DFT results

| Compound | System | Theory | Work function with the adsorbate present [eV] |
|---|---|---|---|
| bare Ru(0001) | intact adsorbed 1,3-dimethylimidazol-2-ylidene, coverage 0.99 per nm² | r2SCAN on r2SCAN+rVV10 geometries | 3.54 |